Computed values

We ran DFT-PBEsol on Ta substituting for Hf in Hf2CrB6 (space group P-31m) (1 in 6) and found that its substitution energy is 0.61 eV.

We ran DFT-HSE06 on Sb substituting for Mg in akimotoite (MgSiO3) (space group R-3) (1 in 14) and found that its substitution energy is 9.26 eV.

When rhodium substituting for tungsten (Rh_W) in WAl5 (space group No. 182) (1 of 8 replaced) is calculated with DFT-HSE06 (remark: doubtful), the substitution energy is -1.08 eV.

We ran DFT (LDA) on phosphorus substituting for carbon (P_C) (site 2 of 2) in Ti8C3N4 (space group No. 12) (1 of 6 replaced) (remark: doubtful: it includes the strain energy of another functional's geometry) and found that its substitution energy is 1.78 eV.

We ran PET-OMat-S (machine-learned potential) on palladium substituting for iridium (Pd_Ir) (next to 3 Co and 9 Ir) in Ir3Co (space group No. 12) (1 of 27 replaced) and found that its substitution energy is 0.36 eV.

We ran DFT-HSE06 on sodium substituting for zirconium (Na_Zr) in cubic zirconium carbide (1 of 16 replaced) and found that its substitution energy is 8.10 eV.

We ran DFT-HSE06 on cadmium substituting for aluminum (Cd_Al) in Ba3AlO5 (space group No. 140) (1 of 8 replaced) and found that its substitution energy is 8.55 eV.

We ran DFT-HSE06 on chlorine substituting for oxygen (Cl_O) (5-fold site) in Ba2YZrO6 (space group No. 12) (1 of 18 replaced) and found that its substitution energy is -1.13 eV.

We ran DFT-HSE06 on potassium substituting for strontium (K_Sr) in SrNiSn3 (space group No. 107) (1 of 5 replaced) and found that its substitution energy is 1.40 eV.

We ran AM05 on antimony substituting for copper (Sb_Cu) in ilmenite-type CuVO3 (space group No. 148) (1 of 8 replaced) (remark: doubtful: it includes the strain energy of another functional's geometry) and found that its substitution energy is 1.01 eV.

When Si substituting for Ge (site 1 of 2) in GeS2 (space group Fdd2) (1 in 12) is calculated with r2SCAN+D3(BJ) (remark: doubtful: it includes the strain energy of another functional's geometry), the substitution energy is -1.01 eV.

We ran DFT-PBEsol on C substituting for B in Mg2Rh5AlB2 (space group P4/mbm) (1 in 8) and found that its substitution energy is 1.82 eV.

When V substituting for Al in Ti5Al2C3 (space group R-3m) (1 in 8) is calculated with DFT-r2SCAN, the substitution energy is 1.69 eV.

When sulfur substituting for oxygen (S_O) (site 2 of 4) in Sc2ZnO4 (space group No. 160) (1 of 16 replaced) is calculated with DFT-HSE06 (remark: doubtful: it includes the strain energy of another functional's geometry), the substitution energy is 3.62 eV.

We ran r2SCAN+D3(BJ) on tin substituting for indium (Sn_In) in Nb2Ir2In (space group No. 127) (1 of 6 replaced) and found that its substitution energy is 0.18 eV.

When zinc substituting for aluminum (Zn_Al) in aluminum selenide (Al2Se3) (space group No. 109) (1 of 16 replaced) is calculated with PET-OMat-S (machine-learned potential), the substitution energy is 1.15 eV.

We ran DFT (LDA) on antimony substituting for silicon (Sb_Si) (site 1 of 4) in silica (SiO2) (space group No. 1) (1 of 16 replaced) (remark: doubtful: it includes the strain energy of another functional's geometry) and found that its substitution energy is 6.73 eV.

We ran MACE-MPA-0 (machine-learned potential) on Bi substituting for Cu in stannite Cu2ZnGeS4 (space group I-42m) (1 in 10) and found that its substitution energy is 2.14 eV.

When Si substituting for Ga in In2GaAlSb4 (space group P-4m2) (1 in 4) is calculated with DFT-PBEsol (remark: doubtful), the substitution energy is 1.07 eV.

We ran DFT-HSE06 on mercury substituting for zinc (Hg_Zn) (site 2 of 2) in α-zinc orthovanadate (1 of 6 replaced) and found that its substitution energy is 3.20 eV.

We ran DFT-r2SCAN on tin substituting for arsenic (Sn_As) in BiAsSe (space group No. 62) (1 of 8 replaced) and found that its substitution energy is 0.44 eV.

We ran PET-OMat-S (machine-learned potential) on Al substituting for Cd (site 5 of 5) in Cd5Zn2Se3Te4 (space group P1) (1 in 10) and found that its substitution energy is 0.15 eV.

We ran DFT-r2SCAN on Pb substituting for Au in TiAu4 (space group C2/m) (1 in 24) and found that its substitution energy is 1.96 eV.

We ran PET-OMAD-S (machine-learned potential) on As substituting for P in Ni8In2P (space group P4/mmm) (1 in 4) and found that its substitution energy is 1.31 eV.

When aluminum substituting for germanium (Al_Ge) (next to 2 Si and 2 Sn) in Sn3Ge2Si7 (space group No. 6) (1 of 4 replaced) is calculated with DFT-r2SCAN, the substitution energy is 0.44 eV.

We ran DFT-HSE06 on chlorine substituting for oxygen (Cl_O) in Sr5Bi2O2 (space group No. 123) (1 of 8 replaced) (remark: doubtful: it includes the strain energy of another functional's geometry) and found that its substitution energy is 2.10 eV.

We ran DFT (LDA) on In substituting for Pd in L12 FePd3 (space group Pm-3m) (1 in 24) (remark: doubtful: it includes the strain energy of another functional's geometry) and found that its substitution energy is -0.70 eV.

When aluminum substituting for zinc (Al_Zn) (7-fold site) in La2Zn6Ge3 (space group No. 189) (1 of 18 replaced) is calculated with BEEF-vdW (remark: doubtful: it includes the strain energy of another functional's geometry), the substitution energy is 0.25 eV.

We ran DFT-HSE06 on gallium substituting for indium (Ga_In) in Y4InS2 (space group No. 11) (1 of 4 replaced) and found that its substitution energy is -0.10 eV.

When As substituting for Ge in InGeO3 (space group P-31m) (1 in 6) is calculated with MACE-MPA-0 (machine-learned potential), the substitution energy is 0.52 eV.

When gallium substituting for copper (Ga_Cu) in Cu3Sn (space group No. 194) (1 of 18 replaced) is calculated with DFT (LDA) (remark: doubtful: it includes the strain energy of another functional's geometry), the substitution energy is 0.36 eV.

When Sn substituting for Ga (site 2 of 3) in Ba2Pt3PdGa4 (space group C222) (1 in 12) is calculated with PET-OMAD-S (machine-learned potential), the substitution energy is 0.04 eV.